Computed values

Crystal & Space group & System & Method & Remark & Result & lab value \\
\hline
orthorhombic W$_{2}$MoSi$_{6}$ & Immm & - & DFT-PBE & - & ΔE$_{f}$ -0.39 eV per atom & - \\
2H-SnS$_{2}$ & P$\bar{3}$m1 & two-dimensional (2D) nanosheet, 2L & PBE+D3(BJ) & - & electron affinity χ 5.20 eV & SnS2 (P-3m1): electron affinity 4.24 eV \\
monoclinic Rb$_{3}$NaLi$_{4}$O$_{4}$ & Pm & - & DFT-PBEsol & - & average distance from Rb to its 18 nearest neighbors 3.257 angstrom; average distance from Na to its 18 nearest neighbors 3.204 angstrom & - \\
(100) tetragonal TiVO$_{4}$ surface & I$\bar{4}$m2 & 7.5 Å thick film & DFT-PBE & - & DOS near E$_{F}$ (about ±0.2 eV) 0.351 states/eV per atom; spin polarisation near the Fermi level 74.88 %; largest local spin magnetic moment μ$_{spin}$ 1.044 μ_B & - \\
cattierite (CoS$_{2}$) & - & Se-for-S substitution, doped with 6.25% selenium & DFT-PBEsol & doubtful & net magnetic moment of the simulation cell (spin only) 6.043 μ_B & - \\
SiSSe & - & two-dimensional (2D) nanosheet & DFT-HSE06 & - & theoretical largest E$_{g}$ near the Fermi energy 1.433 eV; theoretical HOMO-LUMO energy gap ΔE$_{HL}$ 1.433 eV & - \\
monoclinic TiPtSe$_{2}$Te$_{2}$ & Cm & - & rev-vdW-DF2 & - & mean atomic volume 23.8 Å³ per atom & - \\
monoclinic Mg$_{5}$Zn$_{2}$O$_{7}$ & C2/m & neutral vacant O site (next to 4 Mg and 2 Zn), 42 atoms per supercell, pure elements as reference & SevenNet-0 (machine-learned potential) & - & formation energy E$_{f}$ 5.90 eV & - \\